Calculated properties

Compound  Space group  Case  Theory  Remark  Result
AlN  P63mc  wurtzite structure, in compression along [2-1-10], other stresses relaxed  r²SCAN  past the first instability in r2SCAN  compressive true stress σ_true at 16% compressive strain 89.5 GPa; compressive true stress σ_true at 18% compressive strain 107.2 GPa; compressive true stress σ_true at 20% compressive strain 130.2 GPa; compressive true stress σ_true at 22% compressive strain 154.2 GPa; compressive true stress σ_true at 24% compressive strain 183.7 GPa; compressive true stress σ_true at 26% compressive strain 216.0 GPa
SiO2  P3121  α-quartz polymorph, unconfined uniaxial compression parallel to [0001]  RPBE  -  compressive true stress σ_true at 12% compressive strain 10.4 GPa
TaN  P-6m2  WC-type, uniaxial compression along [0001], other stress components relaxed  r²SCAN  -  compressive true stress σ_true at 0.8% compressive strain 6.63 GPa; compressive true stress σ_true at 2% compressive strain 17.1 GPa; compressive true stress σ_true at 4% compressive strain 35.8 GPa; compressive true stress σ_true at 6% compressive strain 56.7 GPa; compressive true stress σ_true at 8% compressive strain 79.9 GPa; compressive true stress σ_true at 10% compressive strain 105.5 GPa
Al2O3  R-3c  corundum-type structure, in compression along [2-1-10], other stresses relaxed  r²SCAN  -  compressive true stress σ_true at 0.8% compressive strain 3.52 GPa; compressive true stress σ_true at 2% compressive strain 8.80 GPa; compressive true stress σ_true at 4% compressive strain 17.6 GPa; compressive true stress σ_true at 6% compressive strain 26.2 GPa; compressive true stress σ_true at 8% compressive strain 34.3 GPa; compressive true stress σ_true at 10% compressive strain 41.3 GPa
NiSi  Pnma  MnP-type structure, axes b < a < c, in compression along [001], other stresses relaxed  r²SCAN  not well converged with the k-mesh, so an early peak may not be real  compressive true stress σ_true at 10% compressive strain 9.36 GPa
RuAl  Pm-3m  compression ∥ [110], all other σ_ij = 0  RPBE  -  compressive true stress σ_true at 0.8% compressive strain 2.18 GPa; compressive true stress σ_true at 2% compressive strain 5.57 GPa; compressive true stress σ_true at 4% compressive strain 11.5 GPa; compressive true stress σ_true at 6% compressive strain 17.6 GPa; compressive true stress σ_true at 8% compressive strain 23.5 GPa; compressive true stress σ_true at 10% compressive strain 28.4 GPa
TiSi2  Fddd  C54 structure, axes b < a < c, in compression along [001], other stresses relaxed  RPBE  -  compressive true stress σ_true at 12% compressive strain 59.0 GPa; compressive true stress σ_true at 14% compressive strain 69.2 GPa
Al  Fm-3m  compression ∥ [110], all other σ_ij = 0  r²SCAN  past the peak, where the crystal may have given way; past the first instability in r2SCAN  compressive true stress σ_true at 25.5% compressive strain 117.4 GPa
SiC  P63mc  4H, compression ∥ [0001], uniaxial stress condition  RPBE  -  compressive true stress σ_true at 0.8% compressive strain 4.16 GPa; compressive true stress σ_true at 2% compressive strain 10.6 GPa; compressive true stress σ_true at 4% compressive strain 21.7 GPa; compressive true stress σ_true at 6% compressive strain 33.1 GPa; compressive true stress σ_true at 8% compressive strain 44.7 GPa; compressive true stress σ_true at 10% compressive strain 56.2 GPa
TiN  Fm-3m  compression ∥ [111], all other σ_ij = 0  RPBE  -  compressive true stress σ_true at 0.8% compressive strain 3.25 GPa; compressive true stress σ_true at 2% compressive strain 8.18 GPa; compressive true stress σ_true at 4% compressive strain 16.3 GPa; compressive true stress σ_true at 6% compressive strain 24.4 GPa; compressive true stress σ_true at 8% compressive strain 32.7 GPa; compressive true stress σ_true at 10% compressive strain 41.3 GPa
Ga2O3  C2/m  monoclinic β-Ga₂O₃ type, a > c > b, β = 104°, under uniaxial compressive stress along [100]  RPBE  -  compressive true stress σ_true at 0.8% compressive strain 1.01 GPa; compressive true stress σ_true at 2% compressive strain 2.53 GPa; compressive true stress σ_true at 4% compressive strain 5.08 GPa; compressive true stress σ_true at 6% compressive strain 7.51 GPa; compressive true stress σ_true at 8% compressive strain 9.52 GPa; compressive true stress σ_true at 10% compressive strain 10.8 GPa
CoSi2  Fm-3m  fluorite-type structure, in compression along [111], other stresses relaxed  r²SCAN  past the first instability in r2SCAN  compressive true stress σ_true at 19.3% compressive strain 72.2 GPa; compressive true stress σ_true at 19.7% compressive strain 72.2 GPa; compressive true stress σ_true at 20% compressive strain 71.8 GPa; compressive true stress σ_true at 20.5% compressive strain 71.5 GPa; compressive true stress σ_true at 21% compressive strain 70.5 GPa; compressive true stress σ_true at 22% compressive strain 54.6 GPa
GaN  P63mc  wurtzite-type, compressed along [10-10] with transverse and shear stresses relaxed to zero  RPBE  -  compressive true stress σ_true at 20% compressive strain 30.7 GPa
LiNbO3  R3c  LiNbO3-type, uniaxial compression along [0001], other stress components relaxed  r²SCAN  -  compressive true stress σ_true at 0.8% compressive strain 1.70 GPa; compressive true stress σ_true at 2% compressive strain 4.18 GPa; compressive true stress σ_true at 4% compressive strain 8.44 GPa; compressive true stress σ_true at 6% compressive strain 12.7 GPa; compressive true stress σ_true at 8% compressive strain 17.0 GPa; compressive true stress σ_true at 10% compressive strain 21.1 GPa
Cu  Fm-3m  compression ∥ [111], all other σ_ij = 0  r²SCAN  -  compressive true stress σ_true at 0.8% compressive strain 1.89 GPa; compressive true stress σ_true at 2% compressive strain 4.83 GPa; compressive true stress σ_true at 4% compressive strain 9.81 GPa; compressive true stress σ_true at 6% compressive strain 14.8 GPa; compressive true stress σ_true at 8% compressive strain 19.4 GPa; compressive true stress σ_true at 10% compressive strain 23.4 GPa
Si3N4  P63/m  β-Si3N4 structure, uniaxial compression along [10-10], all other stress components relaxed  GGA-PBEsol  -  compressive true stress σ_true at 11% compressive strain 25.4 GPa; compressive true stress σ_true at 12% compressive strain 24.8 GPa; compressive true stress σ_true at 14% compressive strain 21.5 GPa
GaAs  F-43m  compression ∥ [110], all other σ_ij = 0  GGA-PBEsol  -  compressive true stress σ_true at 0.8% compressive strain 0.93 GPa; compressive true stress σ_true at 2% compressive strain 2.37 GPa; compressive true stress σ_true at 4% compressive strain 4.96 GPa; compressive true stress σ_true at 6% compressive strain 7.81 GPa; compressive true stress σ_true at 8% compressive strain 10.9 GPa; compressive true stress σ_true at 10% compressive strain 14.1 GPa
Ru  P63/mmc  compression ∥ [2-1-10], all other σ_ij = 0  r²SCAN  past the first instability in r2SCAN  compressive true stress σ_true at 14% compressive strain 115.1 GPa; compressive true stress σ_true at 15.3% compressive strain 120.8 GPa; compressive true stress σ_true at 16% compressive strain 118.6 GPa; compressive true stress σ_true at 16.2% compressive strain 117.4 GPa; compressive true stress σ_true at 16.5% compressive strain 113.5 GPa; compressive true stress σ_true at 17% compressive strain 107.9 GPa
WSi2  I4/mmm  C11b structure, uniaxial compression along [110], all other stress components relaxed  r²SCAN  -  compressive true stress σ_true at 0.8% compressive strain 3.99 GPa; compressive true stress σ_true at 2% compressive strain 10.3 GPa; compressive true stress σ_true at 4% compressive strain 21.8 GPa; compressive true stress σ_true at 6% compressive strain 34.5 GPa; compressive true stress σ_true at 8% compressive strain 48.1 GPa; compressive true stress σ_true at 10% compressive strain 62.3 GPa
InP  F-43m  compression ∥ [100], all other σ_ij = 0  GGA-PBEsol  -  compressive true stress σ_true at 12% compressive strain 4.75 GPa; compressive true stress σ_true at 14% compressive strain 5.17 GPa; compressive true stress σ_true at 16% compressive strain 5.48 GPa; compressive true stress σ_true at 18% compressive strain 5.73 GPa; compressive true stress σ_true at 20% compressive strain 5.81 GPa; compressive true stress σ_true at 22% compressive strain 5.82 GPa
LiTaO3  R3c  LiNbO3-type, uniaxial compression along [10-10], other stress components relaxed  RPBE  the structure may change to another form before the highest stress; past the first instability in r2SCAN  compressive true stress σ_true at 21% compressive strain 50.4 GPa
Mo  Im-3m  compression ∥ [111], all other σ_ij = 0  RPBE  past the first instability in r2SCAN  compressive true stress σ_true at 24% compressive strain 190.8 GPa; compressive true stress σ_true at 26% compressive strain 231.8 GPa; compressive true stress σ_true at 28% compressive strain 279.1 GPa; compressive true stress σ_true at 30% compressive strain 337.8 GPa
Ta  Im-3m  in compression along [111], other stresses relaxed  GGA-PBEsol  past the first instability in r2SCAN  compressive true stress σ_true at 10% compressive strain 25.2 GPa; compressive true stress σ_true at 12% compressive strain 36.4 GPa; compressive true stress σ_true at 14% compressive strain 50.7 GPa; compressive true stress σ_true at 16% compressive strain 67.9 GPa; compressive true stress σ_true at 18% compressive strain 89.1 GPa; compressive true stress σ_true at 20% compressive strain 116.2 GPa
Ir  Fm-3m  compression ∥ [111], all other σ_ij = 0  r²SCAN  past the first instability in r2SCAN  compressive true stress σ_true at 10% compressive strain 82.8 GPa; compressive true stress σ_true at 12% compressive strain 97.1 GPa; compressive true stress σ_true at 14% compressive strain 104.9 GPa; compressive true stress σ_true at 14.5% compressive strain 105.5 GPa; compressive true stress σ_true at 16% compressive strain 103.5 GPa; compressive true stress σ_true at 18% compressive strain 41.5 GPa